According to r²SCAN on r²SCAN+rVV10 geometries, a surface O atom (bonded to 2 Al, and to Al of the adsorbate; level with the adsorbate-free surface's top heavy atom) beside the adsorbed product of the step O-AlMe(OiPr)* + H2O → O-Al(OH)(OiPr)* + CH4 (earlier: AlMe2(OiPr) monomer binds at O-H and loses Me as CH4) on α-Al2O3 (0001) (hydroxylated, bridging OH: 15.3 nm⁻²) (areal coverage of 0.73 per square nanometer) (remark: the product may have lower forms) has a ground-state q_Bader(O) of -1.65 e and an atoms-in-molecules (AIM) charge on O with the core vacancy present and its charge counted of -0.92 e. At the r²SCAN on r²SCAN+rVV10 geometries level, a surface O atom (bonded to 2 Ga, and to Ga of the adsorbate; 2.1 Å below the adsorbate-free surface's top heavy atom) beside the adsorbed product of the step O-GaMe2* → O-Ga(CH2)* + CH4 (earlier: GaMe3 binds at O-H and loses Me as CH4) on hydroxylated β-Ga2O3(010) surface with 5.8 terminal and 5.8 bridging OH groups per nm² (areal coverage of 0.73 per square nanometer) (remark: the product may have lower forms) shows a ground-state q_Bader(O) of -1.30 e and an atoms-in-molecules (AIM) charge on O with the core vacancy present and its charge counted of -0.78 e.